Simulation summary

monoclinic Sr5MgS6 (C2/m), +2.4% [010] uniaxial strain | PET-OMat-S (machine-learned potential) | total energy per atom referenced to zero strain 3.324 meV/atom | uniaxial stress σ (positive in tension) 1.685 GPa
tetragonal PtS (P4_2/mmc), -2.4% (110) biaxial strain | optB86b-vdW | total energy per atom referenced to zero strain 9.142 meV/atom | average in-plane normal stress (+ tensile, − compressive) -3.213 GPa
tetragonal BaZrO3 (I4/mcm), (001) plane strained biaxially by +3%, remaining dimensions unchanged | DFT-r2SCAN (remark: doubtful) | total energy per atom referenced to zero strain 30.24 meV/atom | average in-plane normal stress (+ tensile, − compressive) 10.10 GPa
tetragonal HfV3P2 (I4mm), +1.5% (110) biaxial strain | PET-OMAD-S (machine-learned potential) | total energy per atom referenced to zero strain 7.781 meV/atom | average in-plane normal stress (+ tensile, − compressive) 5.994 GPa
tetragonal Sr2ZnTe2F2 (P-4m2), +3.6% (100) biaxial strain | DFT-r2SCAN | total energy per atom referenced to zero strain 18.88 meV/atom | average in-plane normal stress (+ tensile, − compressive) 3.320 GPa
orthorhombic CaO2 (Pna2_1), -3% (001) biaxial strain | r2SCAN+D3(BJ)-ATM | total energy per atom referenced to zero strain 11.58 meV/atom | average in-plane normal stress (+ tensile, − compressive) -5.035 GPa
trigonal MgZrTeO6 (P312), +3% (11-20) biaxial strain | DFT-PBEsol | total energy per atom referenced to zero strain 10.19 meV/atom | average in-plane normal stress (+ tensile, − compressive) 3.893 GPa
SrTiSb (I4/mmm), +0.5% biaxial strain in the (110) plane | MACE-MPA-0 (machine-learned potential) | total energy per atom referenced to zero strain 0.369 meV/atom | average in-plane normal stress (+ tensile, − compressive) 0.422 GPa